First-principles data

When the arsenic–vacancy pair in cubic diamond (carbon) (charge 0, spin 1/2, about C2h symmetry, nucleus: C with 4 C at 1.53 to 1.55 Å, 2.44 Å from the atom with the most spin, mean of 4 alike) is calculated with r2SCAN on HSE06 geometries (remark: in a test radical the isotropic part was over 25% off the all-electron value), the isotropic ¹³C hyperfine coupling a is 6.28 MHz and the axial ¹³C hyperfine coupling b (A∥ = a + 2b) is 2.21 MHz.
We ran transition-state theory on r2SCAN+rVV10 on the reaction O-H* + O-AlMeCl* → (O)2AlCl* + CH4 (later ligand exchange; following O-H* + AlMe2Cl → O-AlMeCl* + CH4; the grafted Al is bonded to one O and one OH of the surface) on OH-covered a-InGaZnO4 with 6.9 OH nm⁻² (periodic surface cell, 1.16 nm²) (remark: this method missed its lab check on barriers; one patch of a glass that a learned potential made) and found that its log10 of the rate constant of crossing the barrier in s⁻¹ (100 °C) is -2.8, its log10 of the rate constant of crossing the barrier in s⁻¹ (200 °C) is 0.7, its log10 of the rate constant of crossing the barrier in s⁻¹ (300 °C) is 2.9 and its log10 of the rate constant of crossing the barrier in s⁻¹ (400 °C) is 4.5.
We ran optB88-vdW//rev-vdW-DF2 on cyclo-C(CH2CH3)CH2CH2CHCH adsorbed on Ru(10-11) (remark: the same calculation in rev-vdW-DF2 missed its lab check) and found that its formation energy (against CH4(g) and H2(g)) is 4.32 eV.
When the gas-phase dissociation ZnMe(GeH3) → Zn(GeH3) + CH3 is calculated with CCSD(T)//ωB97X-D3(BJ) (remark: not checked against measurements), the bond dissociation energy at 0 K is 3.08 eV.
When Rh–I bond cleavage in adsorbed RhI on Rh(111), leaving Rh* and I* is calculated with rev-vdW-DF2 (remark: this method puts whole depositions too far uphill), the reaction energy (each species adsorbed separately) is 0.04 eV.
When Y_Ta substitutional defect in amorphous TaN (mean of the per-site values) is calculated with RPBE on r2SCAN geometries (remark: not checked against measurements; a learned potential made the glass; some hops don't start from their lowest state; sites were chosen for an easy hop of the host's atom), the binding energy to a neighbouring Ta vacancy (positive if they attract) is 0.82 eV.
When Si(NH2)3-NHSiF3 in an aqueous medium (dash indicates the target bond, before onset of attack) is calculated with ωB97M-V/SMD//B3LYP-D4, the Si-N Wiberg bond order (bond to the leaving group) is 0.67, the intrinsic atomic orbital charge on the central Si is 1.75 e, the intrinsic atomic orbital charge on the leaving N is -1.23 e, the HOMO energy is -9.478 eV and the LUMO energy (may be a diffuse state) is 0.656 eV.
When oxygen-site fluorine next to the fluorine interstitial in m-zirconium dioxide (charge 0, on the O site with 3 Zr at 2.05 to 2.16 Å, atom: F with 3 Zr at 2.20 to 2.35 Å, 1 F at 2.24 Å and 5 O at 2.39 to 2.63 Å, part of the defect) is calculated with DFT (r2SCAN), the Bader charge of F (ground state) is -0.80 e.
We ran hybrid DFT (HSE06) on aluminum-site iridium in AlN (aluminum nitride) (lowest-energy configuration for each charge state) (remark: not checked against measurements) and found that its change in formation energy at a hydrostatic volume change of -1.5% (charge +1, Fermi level at the valence band top) is 83 meV, its change in formation energy at a hydrostatic volume change of +1.5% (charge +1, Fermi level at the valence band top) is -80 meV, its change in formation energy at -2% biaxial strain in the (001) plane (charge +1, Fermi level at the valence band top) is 182 meV, its change in formation energy at +2% biaxial strain in the (001) plane (charge +1, Fermi level at the valence band top) is -170 meV, its change in formation energy at -1% strain under uniaxial stress along [100] in the most favourable orientation (charge +1, Fermi level at the valence band top) is -16 meV and its change in formation energy at +1% strain under uniaxial stress along [100] in the most favourable orientation (charge +1, Fermi level at the valence band top) is -66 meV.
When a Zn vacancy containing extra H near the interface of amorphous Al2O3 on amorphous InGaZn4O7 (depth in a-InGaZn4O7 = 2.4 Å, relative to interface 1) is calculated with DFT (r2SCAN) (remark: one site in one model; this method missed its lab check), the O-H bond length (charge state -1) is 0.975 Å, the harmonic O-H stretch wavenumber (charge state -1) is 3563 cm-1, the anharmonic O-H stretch wavenumber (charge state -1) is 3352 cm-1, the harmonic O-D stretch wavenumber (charge state -1) is 2594 cm-1 and the anharmonic O-D stretch wavenumber (charge state -1) is 2482 cm-1.
When the bond scission of adsorbed CHCC that gives CH* and C2* on the Al-terminated (110) surface of Al3Ta is calculated with harmonic transition-state theory on rev-vdW-DF2 (remark: this method missed its lab check on barriers), the log10 of the forward rate constant in s⁻¹ (200 °C) is -7.5, the log10 of the forward rate constant in s⁻¹ (300 °C) is -3.8, the log10 of the forward rate constant in s⁻¹ (400 °C) is -1.3 and the log10 of the backward rate constant in s⁻¹ (300 °C, per site at unit coverages) is 7.1.
We ran one-shot HSE06 on r2SCAN+rVV10 orbitals and geometries on a vacuum-separated Hf0.5Zr0.5O2 (010) slab containing 6 cation planes and constructed from the non-centrosymmetric orthorhombic structure (space group Pca2_1) (polar axis c, Hf and Zr in alternate planes, with 1 × (3 O replaced by 2 N) on each face per 27 Å² cell) (remark: this method missed its lab check; the k-mesh can miss a band edge) and found that its ionisation energy (from the bulk band edge, face with the higher vacuum level) is 8.17 eV and its ionisation energy (from the bulk band edge, face with the lower vacuum level) is 6.79 eV.
When the reaction SiH3N(CH3)2* → SiH2N(CH3)2* + H* on Si-terminated CoSi2(111) precovered with 16.1 Si per nm² (1.12 nm² cell) is calculated with RPBE//rev-vdW-DF2, the energy of the transition state relative to the gas-phase reactant is 0.84 eV.
We ran hybrid DFT (HSE06) on ZrO2:Ge (Pca2₁, Ge on 9.38% of cation sites) (0 GPa, Zr29Ge3O64 quasirandom supercell, single configuration) (remark: not checked against measurements; the polar phase is strongly distorted) and found that its mean optical permittivity is 4.60.
We ran RPBE ΔSCF on r2SCAN+rVV10 geometries on a surface Mo atom (bonded to 10 Mo, and to Cl of the adsorbate; 0.1 Å above the adsorbate-free surface's top heavy atom) beside intact adsorbed SiMe3Cl on bare Mo(110) (coverage 0.89 per nm²) (remark: its lab check passed, but had no case like this; at best metastable, as a reacted form is lower) and found that its core-level Mo 3d5/2 binding energy (from the Fermi level, calibrated to one measured line) is 227.75 eV and its core-level Mo 3d5/2 binding-energy shift (relative to the substrate's own line) is -0.15 eV.
We ran RPBE on r2SCAN geometries on Al migration by the vacancy mechanism in W2C (P-31m) (on W's site, paired with a vacancy of W) (remark: not checked against measurements) and found that its solute-vacancy binding energy (positive if they attract) is 0.06 eV.